Computed values

Formula & Symmetry & System & Functional & Remark & Result \\
\hline
ScIn2AlN4 & Amm2, #38 & neutral missing indium atom, calculated in a cell of 32 atoms & MS0 & - & net spin magnetisation per cell 3 μB; maximum site-projected spin moment 0.563 μB \\
KFeSSe & P2, #3 & neutral missing sulfur atom, calculated in a cell of 32 atoms & r²SCAN+rVV10 & - & net spin magnetisation per cell 0.000 μB; maximum site-projected spin moment 3.380 μB \\
Na2In2GeSe6 & Cc, #9 & aluminum-for-germanium substitution, 1 of 4 replaced & r2SCAN meta-GGA & - & net spin magnetisation per cell 1.003 μB; maximum site-projected spin moment 0.226 μB \\
3R delafossite YCuO2 & - & bismuth-for-copper substitution, 1 of 13 replaced & r²SCAN+rVV10 & - & net spin magnetisation per cell 2 μB; maximum site-projected spin moment 0.257 μB \\
AgIn5S4Se4 & P-42m, #111 & zinc-for-indium substitution (next to 2 S and 2 Se), 1 of 10 replaced & HSE06 hybrid DFT & doubtful & net spin magnetisation per cell 1 μB \\
Pb8S7Se & Cmmm, #65 & neutral lead-on-sulfur antisite defect (site 1 of 3), calculated in a cell of 32 atoms & DFT (PBEsol) & doubtful & net spin magnetisation per cell 0.136 μB; maximum site-projected spin moment 0.027 μB \\
LaF2I & R-3m & neutral La vacancy, 32-atom cell & rVV10 & - & net spin magnetisation per cell 1 μB; maximum site-projected spin moment 0.218 μB \\
Zn2HfO4 & Imma, #74 & neutral missing zinc atom (4-fold site), calculated in a cell of 28 atoms & r2SCAN meta-GGA & doubtful & net spin magnetisation per cell 2 μB \\
MgAl2O4 spinel & Fd-3m, #227 & indium-for-magnesium substitution, 1 of 8 replaced & DFT (PBEsol) & - & net spin magnetisation per cell 0.926 μB; maximum site-projected spin moment 0.127 μB \\
delafossite CuInO2 & R-3m & W substituting for Cu, 1 in 7 & AM05 & doubtful & net spin magnetisation per cell 1.074 μB \\
KNaGdTaO5 & P4/nmm & S substituting for O (4-fold site), 1 in 20 & r2SCAN meta-GGA & - & net spin magnetisation per cell 28 μB; maximum site-projected spin moment 6.934 μB \\
Pd9Au2Ag & P4/mmm, #123 & cobalt-for-gold substitution, 1 of 4 replaced & DFT (PBEsol) & doubtful & net spin magnetisation per cell 4.036 μB \\
ScInAl2N4 & P3m1 & neutral In vacancy, 32-atom cell & DFT-LDA & - & net spin magnetisation per cell 2.904 μB; maximum site-projected spin moment 0.588 μB \\
Rb2AsH & Cmcm, #63 & strontium-for-rubidium substitution, 1 of 16 replaced & r2SCAN meta-GGA & doubtful: the moment doesn't fit the electron count, so bands are partly filled on this k-mesh & net spin magnetisation per cell 0.750 μB; maximum site-projected spin moment 0.015 μB \\
Cs2K2HgAs2 & R-3m, #166 & neutral mercury-on-arsenic antisite defect, calculated in a cell of 28 atoms & vdW-DF-cx & doubtful & net spin magnetisation per cell 0.000 μB; maximum site-projected spin moment 0.000 μB \\
Na2ScCrO4 & P2/m, #10 & neutral missing oxygen atom (3-fold site), calculated in a cell of 32 atoms & r2SCAN meta-GGA & - & net spin magnetisation per cell 12 μB; maximum site-projected spin moment 2.660 μB \\
In2GaAl2As5 & I-4m2, #119 & neutral missing arsenic atom (next to 2 Ga and 2 In), calculated in a cell of 50 atoms & r2SCAN meta-GGA & - & net spin magnetisation per cell 1 μB; maximum site-projected spin moment 0.108 μB \\
RhGaSe3 & - & neutral Ga vacancy in a sheet, 20-atom cell & DFT-LDA & - & net spin magnetisation per cell 0.973 μB; maximum site-projected spin moment 0.162 μB \\
Ti2Si5C7 & R3m & N substituting for C (site 6 of 7), 14.3% N & r2SCAN meta-GGA & doubtful: the run may have ended in a false, metastable or unconverged electronic or spin state & net spin magnetisation per cell 0.284 μB; maximum site-projected spin moment 0.191 μB \\
hafnon (HfSiO4) & - & barium-for-hafnium substitution, 1 of 8 replaced & optB88-vdW & - & net spin magnetisation per cell 2 μB; maximum site-projected spin moment 0.185 μB \\
SrIn2SnO6 & R3, #146 & neutral indium-on-tin antisite defect, calculated in a cell of 40 atoms & DD-PBE0 & - & net spin magnetisation per cell 1 μB \\
InGaSeTe & P6_3mc, #186 & lead-for-indium substitution, 1 of 8 replaced & PBEsol+D3(BJ) & doubtful: the moment doesn't fit the electron count, so bands are partly filled on this k-mesh & net spin magnetisation per cell 0.558 μB; maximum site-projected spin moment 0.067 μB \\
Ca2GdO3 & C2/m, #12 & yttrium-for-gadolinium substitution, 1 of 4 replaced & HSE06 hybrid DFT & - & net spin magnetisation per cell 7.628 μB; maximum site-projected spin moment 7.074 μB \\
Li3TaSSe3 & R3m, #160 & arsenic-for-selenium substitution, 1 of 12 replaced & DFT-LDA & - & net spin magnetisation per cell 0.998 μB; maximum site-projected spin moment 0.272 μB \\
wurtz-stannite MgCu2SiS4 & - & tungsten-for-copper substitution, 1 of 8 replaced & optB88-vdW & - & net spin magnetisation per cell 1 μB; maximum site-projected spin moment 0.677 μB \\
β-Ba2TiO4 & - & iron-for-titanium substitution, 1 of 4 replaced & PBEsol+U & - & net spin magnetisation per cell 4 μB; maximum site-projected spin moment 3.334 μB \\
Na2PbMnCl6 & R3, #146 & gold-for-manganese substitution, 1 of 4 replaced & r2SCAN meta-GGA & - & net spin magnetisation per cell 16 μB; maximum site-projected spin moment 4.567 μB \\
Ga4Al4TeSe7 & P3m1, #156 & mercury-for-gallium substitution (site 2 of 4), 1 of 16 replaced & DD-r²SCANH & doubtful & net spin magnetisation per cell 0.500 μB; maximum site-projected spin moment 0.081 μB \\
Ba2AlTaO6 & Fm-3m, #225 & iridium-for-tantalum substitution, 1 of 4 replaced & mBJ & - & net spin magnetisation per cell 2 μB; maximum site-projected spin moment 1.170 μB \\
wolframite-type ScNbO4 & P2/c & Ni substituting for Sc, 1 in 4 & r2SCAN meta-GGA & - & net spin magnetisation per cell 3 μB; maximum site-projected spin moment 1.995 μB \\
GeF2 & P2_12_12_1, #19 & bismuth-for-germanium substitution, 1 of 8 replaced & DFT-LDA & - & net spin magnetisation per cell 1 μB; maximum site-projected spin moment 0.330 μB \\
Sc2MnS4 & Fd-3m, #227 & neutral missing sulfur atom, calculated in a cell of 28 atoms & r²SCAN+rVV10 & not the ground state; doubtful: the moment doesn't fit the electron count, so bands are partly filled on this k-mesh & net spin magnetisation per cell 18.35 μB; maximum site-projected spin moment 4.316 μB \\